First-principles data

- product complex of the gas-phase reaction Si(OCH3)3(CH2CH2CH3) + B(OH)(OSiH3)2 → Si(OCH3)2(CH2CH2CH3)(OB(OSiH3)2) + CH3OH, singlet; second reactant: a molecular model of boron's hydroxyl; surface modeled: silica: ωB97X-D3(BJ) ΔS(298 K, 1 bar) relative to separated reactants -173.4 J/(mol K), O–B bond length (additional bond between the reactants) 2.65 angstrom, O-B Mayer bond order (extra bond between the reactants) 0.12, overall charge on the first reactant's atoms by Hirshfeld (stockholder) partitioning 0.13 e
- planar fault with fault vector ≈ [0.7 -0.7 0.5] obtained by relaxing the 1/2[1 -1 1](1 1 0) APB in CsCl-type RhAl: r2SCAN + Landauer transport (remark: this method missed its lab check on pure metals' clean boundaries; it slid to another displacement vector as it relaxed) ASR (area-specific resistance) 3.43 fΩ m², mean electron reflectivity 58.6 %, Landauer–Büttiker conductance per unit area 0.1708 ×10¹⁵ S/m²
- N + Sc system (two neutral atoms in free space), lowest electronic state found, head-on collision, by centre-of-mass energy: scalar-relativistic r2SCAN (remark: not checked against measurements) minimum interatomic separation R_min in a collision at 1 eV 1.250 angstrom, minimum interatomic separation R_min in a collision at 3 eV 1.199 angstrom, minimum interatomic separation R_min in a collision at 10 eV 1.083 angstrom, minimum interatomic separation R_min in a collision at 30 eV 0.924 angstrom, minimum interatomic separation R_min in a collision at 100 eV 0.728 angstrom, minimum interatomic separation R_min in a collision at 1000 eV 0.3414 angstrom
- Cu (Fm-3m), In-Pd pair (In on Cu's site and Pd on Cu's site), 108-site supercell: RPBE on rescaled r2SCAN geometries (remark: the same calculation in r2SCAN missed its lab check on indium's pairs in Cu and Ag) maximum binding energy among the configurations examined (attraction positive) 0.101 eV
- surface-bound HF on silicon-terminated NiSi2(111): rev-vdW-DF2 (remark: this method missed its lab check on binding energies) Gibbs free energy change on adsorption (harmonic) at 200 °C and 10 Pa 0.72 eV, Gibbs free energy change on adsorption (harmonic) at 300 °C and 10 Pa 0.90 eV, Gibbs free energy change on adsorption (harmonic) at 400 °C and 10 Pa 1.08 eV
- polar o-phase of Hf0.5Zr0.5O2 (Pca2₁), (111) film at -3% biaxial strain, one quasi-random Hf16Zr16O64 cell, uniform polarization reversal through the tetragonal structure: r²SCAN (remark: not checked against measurements; the tetragonal structure is distorted) ferroelectric switching barrier 33.7 meV per formula unit, spontaneous polarization Ps (half the switched charge along c) 57.9 μC/cm2
- splitting of Si(OSiH3)(OH)2–CH3 (a cluster mimicking low-k organosilica) at the Si–C bond by F⁻ in water, 3 further explicit waters, etchant at 1 mol/L, associative path: ωB97M-V/C-PCM//B3LYP-D4 (remark: this method missed its lab check) Gibbs free energy of the reactant complex relative to the separated reactants at 25 °C 15.9 kJ mol⁻¹, Gibbs energy of activation Δ‡G for TS1 measured from the isolated reactants (formation of the Si-F bond, 25 °C) 54.9 kJ mol⁻¹, ΔG(separated reactants → intermediate adduct) at 25 °C 38.9 kJ mol⁻¹, ΔG‡(TS2) with respect to the separated reactants for Si–C scission with H transfer at 25 °C 158.4 kJ mol⁻¹, Gibbs free energy change from the separated reactants to the product complex at 25 °C -67.6 kJ mol⁻¹
- nitrogen substituting for oxygen in amorphous InGaZnO4 with a low density of 5.24 g/cm³, at an O site originally bonded to Zn at 1.86 Å, Zn at 1.89 Å, In at 2.05 Å, Fermi level at the conduction band minimum, against ½N2 and ½O2: r²SCAN (remark: a learned potential made the glass; not checked against measurements, and a related check on crystals missed; one site in one model) E_f (q = +1) 5.54 eV, E_f (q = -1) 3.68 eV
- Σ17[1-10](223) symmetric tilt GB in BCC W: r²SCAN r_void,max (void center to nearest nucleus) 2.13 angstrom
- Ru(0001), with a quarter layer of O in hcp hollows (2×2), reaction Hf(NMe2)4 → C8H23HfN4* + H* (by C-H scission, on the surface's metal atoms; Hf(NMe2)4 = tetrakis(dimethylamido)hafnium), 1.01 nm² cell: rev-vdW-DF2//r2SCAN+rVV10 (remark: not checked against measurements) reaction energy with the products still adsorbed, referenced to the separated reactants -2.06 eV
- Hf0.5Zr0.5O2 in the tetragonal P42/nmc phase with 3.12% anion-site N substitution and compensating vacancies on 1.56% of the O sites, stress-free, one quasi-random Hf16Zr16O61N2 cell: r²SCAN (remark: not checked against measurements) calculated band-gap energy (counting any defect levels) 4.21 eV
- monoclinic ZrO2 (P21/c), Nb on Zr's site, in its lowest form at each charge: DD-r2SCAN (remark: the supercell may bias an open shell's anisotropy; not checked against measurements) minimum principal component of the elastic dipole tensor, charge state -1, Fermi level at the valence band maximum (positive for expansion) -0.7 eV, middle eigenvalue of the elastic dipole tensor, charge state -1, EF at the valence band maximum (positive for lattice expansion) 0.7 eV, largest elastic dipole eigenvalue at charge -1, Fermi energy at the valence-band maximum (positive if the lattice expands) 5.7 eV
- 180° polarization domain wall on the (100) plane of orthorhombic Hf0.75Ce0.25O2 (space group No. 29, Pca2_1), with the tetragonal pattern kept and the polar layers shifted by half a cell, cations ordered with one Ce in each 12-atom cell: r2SCAN+rVV10 (remark: not checked against measurements) polarisation change across the wall, with oxygen remaining in its cation tetrahedron 96.8 μC/cm2, interfacial expansion normal to the DW 5 pm
- a 2-atom Pt cluster on bare monoclinic HfO2(-111), lowest form found, unreacted with the surface: HSE06+D3(BJ)//r2SCAN+rVV10 (remark: the same calculation in r2SCAN+rVV10 missed its lab check; rests on an intact structure that is metastable against reacting with the surface; a lower structure may have been missed) island binding energy per atom with respect to well-separated adatoms (> 0 if bound) 0.68 eV, energy to remove one atom from the cluster as an isolated adatom 1.36 eV
- the aqueous cleavage of the Ga-N bond of Ga(OH)2(H2O)-NHGa(OH)2(H2O) (a cluster model of GaN) by F⁻, 3 further explicit waters, etchant at 1 mol/L, a path on which the metal first binds the new group: ωB97M-V/SMD//B3LYP-D4 (remark: this method missed its lab check; includes the metal's uptake of water; the metal may hold too few waters; forms with a further bridge, which can be much lower, were left out) Gibbs free energy of the reactant complex relative to the separated reactants at 25 °C 4.5 kJ mol⁻¹, Gibbs energy of activation Δ‡G for TS1 measured from the isolated reactants (formation of the Ga-F bond, 25 °C) 30.4 kJ mol⁻¹, relative Gibbs energy ΔG of the intermediate (bond uncleaved, incoming non-water group bound to the metal, 25 °C, separated reactants as zero) -14.6 kJ mol⁻¹, Gibbs free energy of TS2 (Ga–N bond cleavage) relative to the separated reactants at 25 °C 38.3 kJ mol⁻¹, Gibbs free energy change from the separated reactants to the product complex at 25 °C -22.6 kJ mol⁻¹
- carbon dangling bond with three silicon back bonds near the interface between SiO2 and the polar surfaces of 4H-SiC, 0.8 Å into the 4H-SiC from interface 2, the C face, (000-1), of 4H-SiC against SiO2, total charge +1, reaction: C-H → bare C + H in a nearby bond: r²SCAN (remark: one path at one site in one model; the same calculation in HSE06 missed its lab check) activation energy of the reverse reaction 0.77 eV